| Compound | Theory | Strain at the best match to AlN(0001) that keeps its symmetry [%] | Smallest cell that fits AlN(0001) within 2% [Å²] | Strain at the best simple match to AlN(0001) that keeps its symmetry [%] | Strain at the best simple match to AlN(0001) [%] |
|---|---|---|---|---|---|
| G-phase Co16Si7Ta6 | r2SCAN | 21 | 159 | 21 | 21.0 |